KSr2AsI2 in P-6m2 | DFT (PBEsol) | conduction-band effective mass: 0.22 m₀
CdZnSi₂S₆ in R3, sheared by +2.25% between the [112̄0] and [11̄00] axes | DFT (PBEsol) | conduction-band effective mass: 0.56 m₀